First-principles data

crystal, symmetry, case, method, remark, result
In2Ga3As4Sb, I-4m2, -, PBEsol, without LO-TO splitting, ω_max(Γ) 251 cm^-1
ordered Mg₀.₁₂₅Cd₀.₇₅Zn₀.₁₂₅Se, "P4̄2m, no. 111", "Te_{Se} defect (next to 3 Cd and 1 Mg), on 1 of 16 sublattice sites", r²SCAN+D4, -, energy of substitution 0.63 eV
ordered W₀.₅Mo₀.₅AlN₂, "P3m1, no. 156", "B_{N} defect (next to 4 Al), on 1 of 16 sublattice sites", r²SCAN+SOC, -, energy of substitution 7.45 eV
ZrIr₂Zn, "Fm3̄m, no. 225", "Zn_{Ir}⁰ defect, 32-atom supercell", r²SCAN+SOC, -, DOS near EF (about ±0.4 eV) 0.226 states/eV per atom